{"formula": "ilmenite magnesium titanate", "measured": "refractive index = 2.19 (geikielite (hexagonal), mean index)", "xc": "PBEsol", "min. optical phonon freq. at Γ (imag. as negative) [cm⁻¹]": 222.0, "relative permittivity εr (electronic contribution, averaged over directions)": 4.754, "n_avg (long-wavelength limit, mean over directions)": 2.180, "extraordinary minus ordinary refractive index": -0.292}
{"formula": "monoclinic Cd2Hg3STe4", "sg": "Cm, #8", "case": "-2.4% strain applied along the [010] axis", "xc": "PET-MAD-S 1.6+D3(BJ) (machine-learned potential)", "min. optical phonon freq. at Γ (imag. as negative) [cm⁻¹]": 20.31}